According to HSE06, Ba2SbO2SBr [P21/m, monoclinic] has a computed Eg^dir of 3.90 eV, a bandgap calculated with spin–orbit coupling (SOC) of 3.58 eV and a computed min. direct gap (incl. SOC) of 3.89 eV.